Computed values

otherwise clean (11-20)-oriented InN surface, reaction H* + H* → H2(g) (recombinative desorption) at two bonded surface atoms (In-H and N-H), cell cross-section 1.40 nm² parallel to the surface by r2SCAN+rVV10 -> Bader charge of the reacting N atom at the transition state -1.45 e, Bader charge of the reacting In atom at the transition state 1.50 e